Compound & System & Theory & Remark & C_Q(¹⁷O) [MHz] & Electric-field-gradient (EFG) asymmetry η \\
\hline
reduced-density amorphous InGaZnO4 (ρ = 5.53 g cm⁻³) & O atom (neighbours Ga at 1.86 Å (which has 4 O), Zn at 2.03 Å (4 O), In at 2.14 Å (5 O), In at 2.38 Å (5 O); 2.5 Å from the defect) at interstitial H (charge -1; as H on metal; nearest metals In at 1.8 Å, In at 2.0 Å, In at 3.3 Å, Zn at 3.4 Å and Ga at 3.4 Å) & r²SCAN & such values missed their lab check; a learned potential made the glass; usually not the lowest form at this charge & 3.87 & 0.26 \\